Computed values

pristine Ag(111), ordered monolayer of the thiol C6HF5S (R-SH → RS* + ½ H2, R = pentafluorophenyl), 2.78 molecules/nm², 1 per cell
functional: rev-vdW-DF2
remark: without the metal adatoms that real thiolates bind
number of adsorbate–surface bonds averaged over the molecules: 2 per molecule
average S(molecule)–Ag(surface) bond distance: 2.53 Å